Calculated properties

crystal	symmetry	case	theory	remark	result
pyrochlore lead pyrotantalate	-	-	MACE-MPA-0 (machine-learned potential)	-	longitudinal acoustic velocity (polycrystalline average) 5.408 km/s; isotropic aggregate V_S 2.887 km/s; Debye characteristic temperature from elastic data 395.3 K
monoclinic ordered GaTe0.625Se0.375	No. 6	Pm site ordering, fraction of unlike pairs = 53%	B3PW91	-	computed minimum direct energy gap 1.569 eV
tetragonal Mg4PbP2Bi2	No. 123	-	GGA-PBEsol	-	formation enthalpy -0.16 eV atom⁻¹
W2SO5	P4mm	+1.2% shear strain between [001] and [110]	WC	-	computed minimum direct energy gap 0.329 eV
trigonal Pt2In3	No. 164	-4.5% uniaxial deformation along [0001]	GGA-PBEsol	-	cell volume per atom 19.5 Å³/atom
trigonal RaAs2O6	No. 162	+0.8% uniaxial deformation along [1-100]	GGA-PBEsol	-	computed energy band gap 3.12 eV
monoclinic Ba2SbGeAs	No. 11	at the lattice parameters of Ba2SbSnAs	HSE	-	computed energy band gap 0.00 eV
monoclinic C6H4Br2O2S	No. 7	(001)-plane biaxial strain: -2%	r2SCAN+D3(BJ)	-	lattice constant a 3.886 Å; unit cell dimension b 10.91 Å; length of lattice vector c 9.773 Å; volumetric mass density 2.537 g/cm3; ⟨d_NN⟩ 1.341 Å; smallest first-neighbour distance of sulfur 1.724 Å
orthorhombic yttrium orthoaluminate	No. 62	(001)-plane biaxial strain: +0.5%	SCAN	-	computed energy band gap 6.35 eV
trigonal Sr3Fe3Si2SbO14	No. 150	up-up-down magnetic order	HSE	-	computed energy band gap 4.02 eV
rhombohedral Ag3Cu2NiBi2	No. 160	-	WC	-	computed energy band gap 0.00 eV
tetragonal InGa6P7	No. 119	-	LDA	-	computed minimum direct energy gap 1.355 eV
rhombohedral CdMoF6	No. 148	(0001)-plane biaxial strain: -1.6%	PET-OMat-S (machine-learned potential)	doubtful: it relaxed to a cell whose proportions differ from the given one's by over 8%	elastic strain energy 0.193 meV per atom; mean in-plane stress σ_∥ (positive = tensile) -0.111 GPa
rhombohedral IrCoNi2Si8	No. 166	at p = 6 GPa	BEEF-vdW	-	average DOS within approximately ±0.4 eV of the Fermi level 0.209 states/eV per atom
monoclinic HfSbTe4	No. 12	-	r2SCAN+D3(BJ)	-	volumetric mass density 7.032 g/cm3; ⟨d_NN⟩ 2.902 Å; lattice constant a 15.06 Å; unit cell dimension b 3.942 Å; length of lattice vector c 7.367 Å; ∠(a, c) of the conventional cell 118.9 deg
LaTi2BiO6	I4mm	-	r²SCAN	-	formation enthalpy -2.72 eV atom⁻¹
monoclinic MnFe6	No. 12	+2% uniaxial deformation along [010]	PBEsol+DMFT	not the ground state	highest long-lived on-site d-electron moment in the paramagnetic (PM) phase 0.704 Bohr magnetons; largest instantaneous d-electron local moment 2.165 Bohr magnetons; quasiparticle mass renormalization 1.933
Zn2SiSe4	I-42d	-	r²SCAN	-	computed energy band gap 1.76 eV
cubic ordered Zr0.5Ti0.5Co	No. 225	(111)-plane biaxial strain: -0.8%	GGA-PBEsol	-	net magnetic moment μ 0.23 μB per atom
FePt2Ag	P4/mmm	on the lattice of FePt2Zn	LDA	-	computed energy band gap 0.00 eV
LiScPdGe	P4222	-	LDA	doubtful: it includes the strain energy of another functional's geometry	relative energy vs. F-43m ordering 321.4 meV per atom
monoclinic NiSbSe4	No. 12	-	HSE	-	average DOS within approximately ±0.2 eV of the Fermi level 0.424 states/eV per atom
orthorhombic BaAg2SnSe2Te2	No. 42	-	GGA-PBEsol	-	cell volume per atom 29.8 Å³/atom
TiNb2Ga3	Cmmm	-	GGA-PBEsol	-	Debye characteristic temperature from elastic data 353.5 K